First-principles data

crystal & case & functional & minimum O-Mo internuclear distance [Å] & Bader partial charge on the O solute [e] & Voronoi volume of the oxygen solute atom [Å3] \\
\hline
O interstitial at the asymmetric Σ75 (3 $\bar{4}$ 0)/(2 $\bar{1}$1 10) grain boundary in bcc Mo (52.2°) & position 2 in the MLIP stability order of 142 sites (most stable = 1), coverage of 0.67 solute atoms per nm² & DFT-r2SCAN & 2.08 & -1.22 & 12.6 \\